DFT results

formula; space group; method; remark; ΔH_mix relative to CaCuO2 (P4/mmm) and CaFeO2 (P4/mmm) [meV atom⁻¹]
Ca3Fe2CuO6; C2/m; PBEsol+SOC; doubtful: it includes the strain energy of another functional's geometry; -2.674